*CHNH → *HCN + *H over Cu(111) was studied in rev-vdW-DF2 (remark: not checked against measurements), where its energy of reaction with all species adsorbed separately equals 0.31 eV.
the decomposition of chemisorbed or physisorbed CH3CCH to surface-bound CH3CC and H on Al/Rh-terminated RhAl(110) was studied in rev-vdW-DF2 (remark: not checked against measurements), where its energy of reaction with all species adsorbed separately equals 0.44 eV.
Within ωB97M-V//r2SCAN+rVV10, the reaction Ru(C6H6)(chd·H)* + H2 → RuH(C6H6)* + chd·H2 on amorphous SiO2 with 4.1 OH per nm², carrying the product of O-H* + Ru(C6H6)(chd) → O-Ru(C6H6)(chd·H)* (1.45 nm² cell) (remark: not checked against measurements; one patch of a glass that a learned potential made; the precursor's own reaction is doubtful; the reference surface relaxed to a lower form; the slab has a lower form) is found to have a reaction energy to the adsorbed products, relative to the separated reactants of 0.26 eV, a ΔE_rxn (separated reactants → separated products) of 0.83 eV and a desorption energy E_des of the gas-phase product of 0.56 eV.
The reaction Si(nPr)(OMe)3 → Si(nPr)(OMe)2* + OMe* (Si(nPr)(OMe)3 = trimethoxy(propyl)silane) on bare C54-TiSi2(001) (1.57 nm² cell) was studied in RPBE//r2SCAN+rVV10 (remark: not checked against measurements; other bonds change too; the slab has a lower form), where its reaction energy to the adsorbed products, relative to the separated reactants equals -0.16 eV.
The reaction C4H9S* + H2 → BuSH + H* at a full inhibitor layer of butanethiol (bound by BuSH → C4H9S* + ½ H2; 5.7 per nm²) on bare Ru(0001) (1.57 nm² cell) was studied in rev-vdW-DF2//r2SCAN+rVV10 (remark: r2SCAN+rVV10 missed its lab check on layers' densities and losses), where its reaction energy to the adsorbed products, relative to the separated reactants equals 0.58 eV, its ΔE_rxn (separated reactants → separated products) equals 1.49 eV and its desorption energy E_des of the gas-phase product equals 0.91 eV.
The reaction Si-O + HF → Si-F + H-O of one molecule with one Si-O bond in amorphous Si30B8O72 (borosilicate glass, 4 B : 15 Si) (at one 1.63 Å bond picked for a low product, with the attacked Si bonded to 4 O, and the leaving O to 1 B and 1 Si at an angle of 137° to the bond) was studied in r2SCAN on r2SCAN+rVV10 geometries (remark: the same calculation in r2SCAN+rVV10 missed its lab check on reaction energies; the glass is a bond-switching model), where its energy of reaction from the separated gas molecule and glass, negative when energetically favored equals -0.92 eV.
Within r2SCAN+rVV10//rev-vdW-DF2, the formation of C5H5* and SiI2* from cyclo[CH(SiI2)CHCHCHCH]* on silicon-terminated TiSi(210) (axis convention b < c < a) (remark: not checked against measurements; a bond is so stretched that an adsorbate may be little more than its pieces) is found to have an energy of reaction with all species adsorbed separately of -0.31 eV.
The reaction [C6H5S]* + Ru(tmm)(CO)3 → [C6H5S]Ru(tmm)(CO)2* + CO (Ru(tmm)(CO)3 = tricarbonyl(trimethylenemethane)ruthenium) at a full inhibitor layer of benzenethiol (bound by PhSH → C6H5S* + ½ H2; 2.8 per nm²), less one molecule per cell, on bare TiN(100) surface (1.78 nm² cell) was studied in optB88-vdW//r2SCAN+rVV10 (remark: not checked against measurements), where its reaction energy to the adsorbed products, relative to the separated reactants equals 0.04 eV and its ΔE_rxn (separated reactants → separated products) equals 0.31 eV.
the reaction MoO2Cl2* + Si* → MoO2Cl* + SiCl* on Si-terminated Mo3Si(110) was studied in r2SCAN+rVV10//rev-vdW-DF2 (remark: this method puts whole depositions too far uphill), where its energy of reaction with all species adsorbed separately equals -0.08 eV.
Within r2SCAN+rVV10, the reaction Ge-H* + BuSH → Ge-SBu* + H2 (BuSH = butanethiol) on dimerized Ge(100)-(2×1) surface saturated with one H atom per dimer atom (1.28 nm² cell) (remark: not checked against measurements) is found to have a reaction energy to the adsorbed products, relative to the separated reactants of -0.74 eV, a ΔE_rxn (separated reactants → separated products) of -0.70 eV and a desorption energy E_des of the gas-phase product of 0.04 eV.
The reaction Si-CH3 + CH3OH → Si-OCH3 + CH4 of one molecule with one Si-CH3 bond in methylated silica glass (SiCOH) with three Si atoms for every two methyl groups (simulation cell Si27C18O45H54) (at one 1.83 Å bond picked for a low transition state, with the attacked Si bonded to 3 O and 1 C, and the leaving C to 3 H and 1 Si at angles of 111°, 111° and 111° to the bond) was studied in rev-vdW-DF2 on r2SCAN+rVV10 geometries (remark: the same calculation in r2SCAN+rVV10 missed its lab check on reaction energies; the glass is a bond-switching model), where its net reaction energy (zero at infinitely separated molecule and glass, byproduct evolved as free gas, exothermic negative) equals -1.12 eV.
Within rev-vdW-DF2 on r2SCAN+rVV10 geometries, the reaction Si-H + H2S → Si-SH + H2 of one molecule with one Si-H bond in a-SiCN:H with 39 at.% H (modeled as Si36N22C28H54) (at one 1.5 Å bond picked for a low transition state, with the attacked Si bonded to 2 H, 1 N and 1 C, and the leaving H to 1 Si) (remark: the same calculation in r2SCAN+rVV10 missed its lab check on reaction energies; the glass is a bond-switching model) is found to have a net reaction energy (zero at infinitely separated molecule and glass, byproduct evolved as free gas, exothermic negative) of -0.58 eV.
Within r2SCAN+rVV10//rev-vdW-DF2, SiH2I2* → SiH2I* + I* on the Si-terminated NbSi2(10-12) surface (remark: not checked against measurements; an adsorbate has partly split; a bond is so stretched that an adsorbate may be little more than its pieces) is found to have an energy of reaction with all species adsorbed separately of -0.85 eV.
Within rev-vdW-DF2, the reaction MoH2Cp2* → MoH2(Cp)* + (Cp)* on Si-terminated tetragonal MoSi2(112) (remark: this method puts whole depositions too far uphill; the surface itself rearranges) is found to have an energy of reaction with all species adsorbed separately of -1.40 eV.
the reaction CH2CHCH2* → CH2CH* + CH2* on Ni-terminated δ-Ni2Si(100) (axes b < a < c) was studied in RPBE//rev-vdW-DF2 (remark: not checked against measurements), where its energy of reaction with all species adsorbed separately equals 0.90 eV.
the reaction CH3CO* → CH3C* + O* on Pt(111) was studied in RPBE//rev-vdW-DF2 (remark: not checked against measurements), where its energy of reaction with all species adsorbed separately equals 0.54 eV.